DFT results

Q: What does r2SCAN give for a substitutionally disordered alloy of Pd0.75Ni0.25Si (Pnma)?
A: The volume is 14.1 Å^3/atom.

Task: estimate the r2SCAN+U result for the (001) surface of La2NiO4 (Cmce) (ending in half a plane of O over O).
Answer: sphere-integrated magnetic moment of the topmost nickel atoms 1.57 Bohr magnetons